Crystal  Case  Theory  Remark  O–C bond length [angstrom]  O–Ir bond length [angstrom]  Interatomic distance of the O-Hf bond (adsorbate to substrate) [angstrom]  Perpendicular height above the outermost heavy atom of the adsorbate-free substrate [angstrom]
hydroxylated monoclinic HfO2(-111), with 2.3 terminal OH and 2.3 bridging OH per nm²  O atom (in C10H14IrO4; bonded to C and Ir, and to Hf of the surface) of the adsorbed product of the step O-H* + Ir(acac)3 → O-Ir(acac)2* + Hacac, coverage 0.76 per nm²  r²SCAN+rVV10  the product may have lower forms  1.30  2.04  2.35  0.7